With DFT (PBE), we obtain for BiAuCs₂Br₆ [P4/mmm, tetragonal] (at 4 GPa) (remark: doubtful) an electronic density of states near the Fermi level (within about 0.2 eV) of 0.149 states/eV per atom.